a-InGaZnO<sub>4</sub> obtained at a quenching rate of 270 K ps⁻¹, O atom (bonded to 3 In and 1 Zn; 2.83 Å from the defect) at an O vacancy (charge +2; the missing O was bonded to 2 In and 2 Zn; nearest metals In at 2.4 Å, Zn at 2.4 Å, In at 2.4 Å, Zn at 2.5 Å and Zn at 3.2 Å)
functional: LAK on r2SCAN geometries
remark: such values missed their lab check; a learned potential made the glass
¹⁷O quadrupole coupling C_Q (eQV_zz/h): -2.69 MHz

tetragonal (P42/nmc) Hf0.5Zr0.5O2 with Sn on 37.5% of the cation sites, stress-free, one quasi-random Sn12Hf10Zr10O64 cell
functional: DFT-LDA
remark: not checked against measurements
shortest edge length of the pseudo-cubic unit cell: 5.030 Å
pseudocubic lattice parameter b<sub>pc</sub>, with a<sub>pc</sub> ≤ b<sub>pc</sub> ≤ c<sub>pc</sub>: 5.031 Å
long-axis lattice parameter of the pseudocubic cell: 5.224 Å